Computed values

a-In–Ga–Zn–O with cation ratio In:Ga:Zn = 4:1:1, In atom (bonded to 6 O; 3.63 Å from the defect) at an O vacancy holding two H (charge 0; as two H on metals; the missing O was bonded to 4 In; nearest metals In at 2.2 Å, In at 2.2 Å, In at 2.2 Å, In at 2.3 Å and In at 3.7 Å) by r2SCAN (remark: such values missed their lab check, which had only other elements; a learned potential made the glass; includes a lasting rearrangement of the glass) → quadrupole coupling C_Q of ¹¹⁵In -182 MHz, field-gradient asymmetry η 0.81
a-In–Ga–Zn–O with cation ratio In:Ga:Zn = 2:1:3, In atom (bonded to 6 O; 3.96 Å from the defect) at interstitial H (charge +1; as a hydroxyl; nearest metals Zn at 2.5 Å, Zn at 2.5 Å, In at 2.7 Å, Zn at 2.7 Å and In at 3.0 Å) by HSE06 on r2SCAN geometries (remark: such values missed their lab check, which had only other elements; a learned potential made the glass) → quadrupole coupling C_Q of ¹¹⁵In 250 MHz
amorphous In2O3, In atom (bonded to 6 O; 2.74 Å from the defect) at interstitial H (charge -1; as a hydroxyl; nearest metals In at 2.3 Å, In at 2.6 Å, In at 2.7 Å, In at 2.8 Å and In at 3.0 Å) by r2SCAN (remark: such values missed their lab check, which had only other elements; a learned potential made the glass; it may ionize in a larger cell; metals trap two of the electrons, and in HSE06 such forms are almost never as stable as charge +1; includes a lasting rearrangement of the glass) → quadrupole coupling C_Q of ¹¹⁵In 324 MHz, field-gradient asymmetry η 0.32
a-InGaZnO4, In atom (bonded to 5 O; 2.98 Å from the defect) at an O vacancy (charge +2; the missing O was bonded to 1 In, 1 Ga and 1 Zn; nearest metals In at 2.1 Å, Ga at 2.3 Å, Zn at 2.4 Å, In at 3.0 Å and In at 3.4 Å) by LAK on r2SCAN geometries (remark: such values missed their lab check, which had only other elements; a learned potential made the glass) → quadrupole coupling C_Q of ¹¹⁵In 233 MHz
a-In–Ga–Zn–O with cation ratio In:Ga:Zn = 3:1:1, In atom (bonded to 5 O; 2.92 Å from the defect) at interstitial H (charge -1; as H on metal; nearest metals In at 1.9 Å, In at 2.1 Å, In at 2.9 Å, In at 3.2 Å and In at 3.7 Å) by LAK on r2SCAN geometries (remark: such values missed their lab check, which had only other elements; a learned potential made the glass; usually not the lowest form at this charge; includes a lasting rearrangement of the glass) → quadrupole coupling C_Q of ¹¹⁵In 157 MHz
a-In–Ga–Zn–O with cation ratio In:Ga:Zn = 2:1:1, In atom (bonded to 6 O; 2.84 Å from the defect) at interstitial H (charge +1; as a hydroxyl; nearest metals In at 2.6 Å, Ga at 2.6 Å, In at 2.7 Å, Ga at 2.8 Å and In at 2.8 Å) by HSE06 on r2SCAN geometries (remark: such values missed their lab check, which had only other elements; a learned potential made the glass) → quadrupole coupling C_Q of ¹¹⁵In 164 MHz
a-In–Ga–Zn–O with cation ratio In:Ga:Zn = 4:2:3, In atom (bonded to 6 O at 2.10 to 2.46 Å), melt-quench model no. 2, without defects by r2SCAN with semicore states (remark: such values missed their lab check, which had only other elements; a learned potential made the glass) → quadrupole coupling C_Q of ¹¹⁵In -219 MHz
a-InGaO (In:Ga = 1:2), In atom (bonded to 5 O; to 6 O without the defect; 2.59 Å from the defect) at interstitial H (charge -1; as a hydroxyl; nearest metals In at 2.6 Å, In at 2.8 Å, Ga at 2.9 Å, Ga at 3.0 Å and Ga at 3.4 Å) by LAK on r2SCAN geometries (remark: such values missed their lab check, which had only other elements; a learned potential made the glass; metals trap two of the electrons, and in HSE06 such forms are almost never as stable as charge +1) → quadrupole coupling C_Q of ¹¹⁵In 180 MHz
a-In–Ga–Zn–O with cation ratio In:Ga:Zn = 5:1:3, In atom (with a share of the trapped electrons; neighbours O at 2.17, 2.23, 2.24 and 2.25 Å; nearest metal Zn at 2.64 Å; 3.34 Å from the defect) at interstitial H (charge -1; as a hydroxyl; nearest metals Zn at 2.4 Å, Zn at 2.5 Å, In at 2.5 Å, In at 2.9 Å and In at 3.3 Å) by HSE06 on r2SCAN geometries (remark: such values missed their lab check, which had only other elements; a learned potential made the glass; it may ionize in a larger cell; metals trap two of the electrons, and in HSE06 such forms are almost never as stable as charge +1; includes a lasting rearrangement of the glass) → quadrupole coupling C_Q of ¹¹⁵In 160 MHz, field-gradient asymmetry η 0.63
a-InGaO (In:Ga = 3:1), In atom (bonded to 6 O; to 5 O without the defect; 2.82 Å from the defect) at interstitial H (charge -1; as a hydroxyl; nearest metals In at 2.6 Å, In at 2.8 Å, In at 2.8 Å, In at 2.9 Å and Ga at 3.0 Å) by r2SCAN (remark: such values missed their lab check, which had only other elements; a learned potential made the glass; the structure isn't a minimum in HSE06; it may ionize in a larger cell; metals trap two of the electrons, and in HSE06 such forms are almost never as stable as charge +1; includes a lasting rearrangement of the glass) → quadrupole coupling C_Q of ¹¹⁵In -53 MHz, field-gradient asymmetry η 0.57
a-In–Ga–Zn–O with cation ratio In:Ga:Zn = 2:1:2, In atom (bonded to 6 O; 2.80 Å from the defect) at interstitial H (charge -1; as a hydroxyl; nearest metals Zn at 2.4 Å, Ga at 2.5 Å, Ga at 2.6 Å, In at 2.8 Å and Ga at 2.8 Å) by LAK on r2SCAN geometries (remark: such values missed their lab check, which had only other elements; a learned potential made the glass; the structure isn't a minimum in HSE06; it may ionize in a larger cell; metals trap two of the electrons, and in HSE06 such forms are almost never as stable as charge +1; includes a lasting rearrangement of the glass) → quadrupole coupling C_Q of ¹¹⁵In 184 MHz
a-InGaO (In:Ga = 1:1), In atom (bonded to 7 O; 3.38 Å from the defect) at interstitial H (charge +1; as a hydroxyl; nearest metals In at 2.6 Å, In at 2.7 Å, In at 2.7 Å, In at 3.0 Å and Ga at 3.0 Å) by HSE06 on r2SCAN geometries (remark: such values missed their lab check, which had only other elements; a learned potential made the glass; includes a lasting rearrangement of the glass) → quadrupole coupling C_Q of ¹¹⁵In 177 MHz